With DFT (PBEsol), we obtain for Mo substituting for Si in In2Si2O7 (space group Fd-3m) (1 in 8) (remark: doubtful: the moment doesn't fit the electron count, so bands are partly filled on this k-mesh) a net spin magnetization integrated over the cell of 1.889 μB and a maximum atom-resolved spin moment of 1.026 μB.
Calculations on As2InPd7Sb2 (space group C2/m) with r2SCAN meta-GGA yield a DOS near EF (about ±0.4 eV) of 0.328 states/eV per atom.